formula	symmetry	functional	enthalpy of formation [eV per atom]
Sr₃Au₂O₆ (strontium gold oxide)	#1	r2SCAN	-1.76
HgZn₃Se₄ (mercury zinc selenide)	#215	r2SCAN	-0.69